compound; case; theory; remark; standard Gibbs energy change (ΔG°, 25 °C) [kJ mol⁻¹]
aqueous conversion of [Zn(C6H4O2)(H2O)4] (octahedral, singlet, ligand bound by 2 phenolic O) to [Zn(C6H5O2)(OH)(H2O)2] (trigonal bipyramidal, singlet, ligand bound by 1 phenolic O and 1 phenolic OH, protonated at coordinated phenolic O); "balanced by liquid water; ligand, in any protonation state: catecholate"; LC-ωPBE-D3(BJ)/SMD//B3LYP-D4 with no outer waters; not checked against measurements; -3.4